Calculated properties

## O vacancy with 2 La in place of 2 Hf beside it near the interface of orthorhombic HfO2(100) on amorphous SiO2, d = 0.7 Å from interface 1, in the o-HfO2 region
TASK results
remark: one site in one model; a metastable level in HSE06; includes a wider rearrangement of the stack; the same calculation in HSE06 missed its lab check
trap level Et(0/-1) referenced to EV of orthorhombic HfO2: 5.30 eV
trap level Et(-1/-2) referenced to EV of orthorhombic HfO2: 4.46 eV

## gaseous ZrS2, name: zirconium disulfide
binary-encounter-Bethe (BEB) theory on G0W0 levels//ωB97X-D3(BJ) results
remark: not checked against measurements
peak electron-impact TICS: 15.3 Å²
electron energy at which the ionization cross section peaks: 54 eV

## diffusion of the interstitial C along the coherent interface of C54 TiSi2(001) with O-terminated α-quartz SiO2(0001), surface cells 1:1, twist θ = 0.1°, ε(SiO2) = -2.9% and -3.4%, a < b < c
PBEsol results
remark: the same calculation in r2SCAN missed its lab check; an idealized interface
E_segr vs the same defect in bulk TiSi2 (<0 = bound): -1.73 eV

## freestanding (001)-oriented ZrO2 thin film 6 cation layers thick, cut from the ferroelectric orthorhombic Pca2_1 phase, c-axis polarization, 1×2 cell (53 Å²) containing 1 O vacancy and 1 Ca in place of Zr, the dopants in the outermost cation plane on the P− side, with 2 OH⁻ adsorbed on P+ and 2 H⁺ on P−
r2SCAN+rVV10 results
remark: not checked against measurements; includes a lasting rearrangement of the host
avg. effective CN of Ca: 4.8
average Ca bond length: 2.355 Å
mean Ca Bader charge: 1.62 e
smallest separation between calcium and a vacant oxygen site: 2.37 Å
mean change in the vectors of bonds distant from the dopant sites: 0.01 Å

## amorphous In-Ga-Zn oxide (In:Ga:Zn = 1:4:1), Ga atom (bonded to 5 O; 3.23 Å from the defect) at an O vacancy (charge +2; the missing O was bonded to 1 In, 1 Ga and 1 Zn; nearest metals Ga at 2.4 Å, Zn at 2.6 Å, In at 2.6 Å, Ga at 2.8 Å and Ga at 2.9 Å)
r2SCAN results
remark: not checked against measurements; a learned potential made the glass; without the cell's charged background, about 0.2 eV higher per unit of positive charge; with the core hole its sign may differ
ΔEB(Ga 1s, initial state) with respect to the pristine-film Ga average: 0.25 eV
Ga 1s binding energy shift without final-state effects, relative to the same atom in the absence of the defect: 0.23 eV

## a-Si3N4 with 4.3 F/nm² and 4.3 NH/nm², surface Si atom (bonded to 4 N, and to N of the adsorbate; 1.4 Å below the adsorbate-free surface's top heavy atom) beside intact adsorbed Hf(NMe2)4, coverage 0.86 × 10¹⁴ cm⁻²
r2SCAN on r2SCAN+rVV10 geometries results
remark: one small patch, and a learned potential made the glass; the surface is metastable, as it has a lower form
ground-state Bader charge of Si: 3.04 e
final-state Bader charge of Si, including the core-hole charge: 2.76 e

## amorphous InGaZnO4 surface at a coverage of 6.9 OH per nm², surface Ga atom (bonded to 4 O, and to N of the adsorbate; 1.0 Å below the adsorbate-free surface's top heavy atom; one of 2 alike) beside intact adsorbed In(NMe2)3, coverage 0.86 × 10¹⁴ cm⁻²
r2SCAN ΔSCF on r2SCAN+rVV10 geometries results
remark: its lab check passed, but had no case like this; one small patch, and a learned potential made the glass; the surface is metastable, as it has a lower form; its calibration, in a metal, may not carry over
BE(Ga 2p3/2) relative to E_vac of the surface prior to adsorption (single-line experimental calibration): 1121.97 eV

## wurtzite ZnO(0001) sandwiched between short-circuited W-terminated WN(0001) electrodes, 8 cation planes thick, NiAs-type WN strained to fit the film, single domain
PBEsol on r2SCAN+rVV10 geometries results
remark: the same calculation in HSE06 missed its lab check; an interface reacted; carriers spilled into the film in r2SCAN+rVV10, so barriers and fields reflect a pinned band edge, not the interface
electron barrier height for polarization directed away from the interface: -0.03 eV
electron injection barrier at the electrode to which the polarization points: -1.37 eV
p-type Schottky barrier with polarisation pointing away from the interface: 0.75 eV
hole SBH at the interface on the head side of the polarization vector: 2.09 eV

## dangling bond on a Ga atom bonded to three N, with Br added, near the interface of Si3N4 on the polar orientations of GaN, interface 1 (Si3N4 on Ga-polar GaN(0001)), 0.6 Å into the GaN
r2SCAN results
remark: one site in one model; a metastable level in HSE06; the glass itself may hold the carrier; a lower structure may be missing; the passivant also bonds to other atoms; the carrier is trapped on other atoms nearby; the same calculation in HSE06 missed its lab check
ε(+1/0) − E_VBM, GaN: 0.37 eV

## c-BN, complex formed by a S-for-N substitution and a missing B atom, charge +1, spin 1/2, about Cs symmetry, nucleus: S with 3 B at 1.88 to 1.89 Å, part of the defect, 2.37 Å from the atom with the most spin
r2SCAN on HSE06 geometries results
remark: may be spin-contaminated
³³S quadrupolar coupling constant CQ: -14.5 MHz
net unpaired spin inside the atomic Voronoi polyhedron: 0.052 electrons

## SiH2I adsorbate on RhSi(011) in the MnP structure type (axis setting b < a < c), Si-terminated and precovered with 12.6 Si atoms per nm², A = 1.58 nm²
optB88-vdW//rev-vdW-DF2 results
remark: the same calculation in rev-vdW-DF2 missed its lab check on clean surfaces; the search may have missed a lower arrangement of the layer
formation energy taking SiH4(g), HI(g) and H2(g) as reference states: -1.61 eV
shift in adsorption energy vs. the clean surface (positive if weaker): 0.62 eV

## OZn, Au-for-Zn substitution, μ_tot(q = 0) = 1 μB, μ_tot(q = -1) = 0 μB
HISS results
remark: such values missed their lab check
emission linewidth at 0 K for hole capture by the -1 charge state: 0.36 eV

## surface step Al(CH3CH(CH2)CH3)(EtCp)* → Al(CH3CH(CH2)CH3)* + EtCp* on the Al/Ru-terminated RuAl(110) surface
r2SCAN+rVV10//rev-vdW-DF2 results
remark: this method puts whole depositions too far uphill; an adsorbate's ring lies on the surface, and has nearly left its metal; the slab's lower magnetic state isn't used
reaction energy with each species adsorbed separately: -0.55 eV

## amorphous In-Zn oxide (In:Zn = 2:1), O atom (bonded to 3 In and 1 Zn; to 1 In and 2 Zn without the defect; 2.68 Å from the defect) at an O vacancy with one H 3.7 Å away (charge -1; as H on metal; the missing O was bonded to 1 In and 2 Zn; the metals nearest to the vacant site are Zn at 1.7 Å, In at 1.8 Å, Zn at 1.8 Å, Zn at 3.0 Å and In at 3.4 Å)
HSE06 on r2SCAN geometries results
remark: such values missed their lab check; a learned potential made the glass; it may ionize in a larger cell; metals trap two of the electrons, and in HSE06 such forms are almost never as stable as charge +1; the sign means little, as η is near 1
C_Q(¹⁷O): 1.93 MHz

## reaction SiH3CH3* → CH3* + SiH3* on Si-terminated PtSi(011) (axes b < a < c) precovered with 3.8 CH3 per nm², A = 1.58 nm²
optB88-vdW//rev-vdW-DF2 results
remark: the same calculation in rev-vdW-DF2 missed its lab check on clean surfaces' barriers; it binds differently on the clean surface
transition-state energy relative to that on the clean surface, both referenced to the gas phase: 0.03 eV

## the gas-phase ligand exchange Sn(CH3)4 + GeH4 → SnH(CH3)3 + GeH3CH3
PBE0-D3(BJ)//ωB97X-D3(BJ) results
remark: not checked against measurements
reaction enthalpy ΔHr (298 K): -3.4 kJ/mol

## fluorinated rutile TiO2(110), with 5.2 terminal F and 5.2 bridging F per nm², etch step *TiF2 + *O + HF(g) + H2O(g) → *TiF2-F + *O-H + H2O(g) (HF splitting its H-F bond over TiF2 and O, with H2O as the proton's relay), at a site where one Ti atom starts bonded to O at 1.86, O at 1.90, O at 1.90, O at 2.02, F at 1.97, F at 1.97 Å, 1.15 nm² cell
ωB97M-V//r2SCAN+rVV10 results
remark: not checked against measurements; sensitive to the slab's thickness; the surface is metastable, as it has a lower form
combined adsorption energy of the two reactant molecules before reaction (negative = exothermic): -0.80 eV
energy change of reaction, separated reactants to products after desorption: 0.55 eV

## 4H-CSi (P63mc, no. 186), complex formed by a B-for-C substitution and a Ge-for-Si substitution, most stable geometry for each charge state
DD-r2SCAN results
remark: the spin is unsure; not checked against measurements
min eig(Pij), elastic dipole tensor, q = +1, EF − E_VBM = 0 (positive for expansion): 7.9 eV
median eigenvalue of Pij for q = +1 and EF = Ev (positive = lattice expansion): 9.3 eV
largest elastic dipole eigenvalue at charge +1, Fermi energy at the valence-band maximum (positive if the lattice expands): 14.7 eV

## amorphous In-Ga-Zn oxide (In:Ga:Zn = 3:2:1), Ga atom (with a share of the trapped electrons; neighbours O at 1.83, 1.88 and 1.95 Å; nearest metal In at 2.63 Å; 2.48 Å from the defect) at an O vacancy (charge 0; the missing O was bonded to 1 In, 1 Ga and 1 Zn; nearest metals Zn at 2.1 Å, In at 2.3 Å, Ga at 2.5 Å, Ga at 2.6 Å and Zn at 3.2 Å)
HSE06 ΔSCF on r2SCAN geometries results
remark: not checked against measurements; a learned potential made the glass
Ga 2p binding energy relative to the average for gallium in the defect-free film: -0.25 eV

## Si-Si scission by OH⁻(aq) (Si model cluster: Si(SiH3)(OH)2-SiH3), etchant at 1 mol/L, no additional explicit waters, associative path
LC-ωPBE-D3(BJ)/SMD//B3LYP-D4 results
remark: this method missed its lab check; with so few waters the separated reactants lie too high, so the etchant seems too reactive
Gibbs free energy of the reactant complex relative to the separated reactants at 25 °C: -52.0 kJ/mol
activation free energy from the separated reactants to the first transition state (Si–O bond formation) at 25 °C: 4.0 kJ/mol
ΔG of the first intermediate (adduct) vs. separated reactants at 25 °C: -34.1 kJ/mol
Gibbs free energy ΔG at 25 °C of the second transition state, in which the Si–Si bond breaks, referenced to infinitely separated reactants: -28.0 kJ/mol
G_rel of intermediate 2 after bond scission and attachment of a new group to the center (25 °C, reference: separated reactants): -58.2 kJ/mol
TS3 free energy referenced to the free reactants (H transfer, 25 °C): -55.4 kJ/mol

## AlI2 on Al/Co-terminated CoAl(110) with 6.6 preadsorbed Cl atoms/nm², A = 0.91 nm²
rev-vdW-DF2 results
remark: an adsorbed state may be short-lived
Bader charge on the adsorbate (net): 0.84 e
work function change upon adsorption, ΔΦ: 0.28 eV
top harmonic vibrational frequency of the adsorbed species: 372 1/cm

## hexagonal GeO2, complex formed by an Al-for-Ge substitution and a N-for-O substitution, charge +1, spin 1/2, about C1 symmetry, nucleus: Ge with 3 O at 1.72 to 1.77 Å and 1 N at 1.92 Å, 1.92 Å from the atom with the most spin
PBEsol on HSE06 geometries results
germanium-73 quadrupole coupling constant (QCC): 28.1 MHz
net unpaired spin inside the atomic Voronoi polyhedron: 0.008 electrons

## conversion of aqueous [Pd(C2H3O2)(H2O)3]⁺ and C2H3O2⁻ into dissolved [Pd(C2H3O2)2(H2O)2] plus H2O, ligand, in any protonation state: acetate
PBE0-D3(BJ)/SMD//B3LYP-D4 with 12 explicit outer waters results
remark: the same calculation in ωB97M-V/SMD missed its lab check; the method's mean absolute error on like measurements is 3.3 log units
log10 K_assoc at T = 25 °C: 1.0

## amorphous In-Ga oxide (In:Ga = 1:5), O atom (bonded to 1 In and 2 Ga at 1.84 to 2.12 Å), defect-free, quenched sample 7
LAK on r2SCAN geometries results
remark: such values missed their lab check; a learned potential made the glass
C_Q(¹⁷O): 3.36 MHz

## isolated Ta adatom on Al(111) under 1.5% biaxial compressive strain
RPBE results
remark: the same calculation in r2SCAN+rVV10 missed its lab check on metal adatoms
adatom binding energy relative to the free atom (negative = bound): -4.089 eV

## the gas-phase oxidative addition Rh(CH2CHCH2)(CO) + N2H4 → Rh(CH2CHCH2)(NH2)2(CO)
ωB97M-V//ωB97X-D3(BJ) results
remark: spin-contaminated
κ_Eckart (highest TS, 100 °C): 1.7
κ_Eckart (highest TS, 200 °C): 1.4
κ_Eckart (highest TS, 300 °C): 1.2
κ_Eckart (highest TS, 400 °C): 1.2

## α-Al2O3, interstitial Ag, μ_tot(q = +3) = 2 μB, μ_tot(q = +2) = 1 μB
r2SCAN results
remark: the same atoms are lower as another defect; such values missed their lab check
Franck–Condon energy EFC in final charge state +3, from the ground-state geometry of initial charge state +2: 1.01 eV
Huang–Rhys S of the final charge state +3 after a vertical transition at the geometry of charge state +2: 14
effective phonon energy ħΩ in charge state +3, along the +3/+2 configuration coordinate: 59 meV
Franck–Condon energy EFC in final charge state +2, from the ground-state geometry of initial charge state +3: 1.14 eV
Huang–Rhys S of the final charge state +2 after a vertical transition at the geometry of charge state +3: 16
effective phonon energy ħΩ in charge state +2, along the +3/+2 configuration coordinate: 62 meV

## cleavage of the Ge–O bond by aqueous OH⁻ in the Ge(OH)3-OGe(OH)3 cluster model of GeO2, 1 explicit waters beyond the reactants, c(etchant) = 1 mol/L, associative
ωB97M-V/C-PCM//B3LYP-D4 results
remark: this method missed its lab check; with so few waters the separated reactants lie too high, so the etchant seems too reactive
Gibbs free energy of the reactant complex relative to the separated reactants at 25 °C: -69.6 kJ/mol
Gibbs energy of activation for TS1 measured from the separated reactants (Ge-O formation and H transfer, 25 °C): -48.0 kJ/mol
relative Gibbs energy of the intermediate adduct (25 °C, separated reactants taken as zero): -86.7 kJ/mol
free energy of the second transition state (Ge–O bond breaking) relative to the isolated reactants at 25 °C: -47.2 kJ/mol
product-complex free energy at 25 °C, referenced to the free reactants: -75.2 kJ/mol

## the gas-phase ligand exchange SiH2Br2 + BH3 → SiH3Br + BH2Br
PW6B95-D3(BJ)//ωB97X-D3(BJ) results
remark: not checked against measurements
reaction enthalpy ΔHr (298 K): -3.8 kJ/mol

## substitutional In at the Si site 1.6 Å below the Ni/Si-terminated NiSi(010) surface, lattice parameters b < a < c
r2SCAN+rVV10 on rescaled rev-vdW-DF2 geometries results
remark: the same calculation in rev-vdW-DF2 missed its lab check on pure metals; metastable, as a structure with a displaced host atom lies lower
substitution energy E_sub with InH3 gas minus 3/2 H2 as the In reservoir and solid Si as the Si reservoir: -0.56 eV
ΔE_seg (this site minus the equivalent site at 5.0 Å depth): 0.08 eV

## V_O with added F near the a-HfO2/a-Al2O3 interface, distance from interface 1 into the amorphous Al2O3: 0.9 Å
HISS results
remark: one site in one model; shallow levels aren't counted
only stable charge state within the gap of amorphous HfO2: 1 e

## amorphous In-Ga-Zn-O (In:Ga:Zn = 3:1:1), O atom (bonded to 3 In and 1 Zn; 2.63 Å from the defect) at an O vacancy holding two H (charge 0; as two H on metals; the missing O was bonded to 3 In and 1 Zn; nearest metals In at 2.1 Å, In at 2.1 Å, Zn at 2.3 Å, In at 2.5 Å and Zn at 2.9 Å)
HSE06 on r2SCAN geometries results
remark: such values missed their lab check; a learned potential made the glass
C_Q(¹⁷O): 1.43 MHz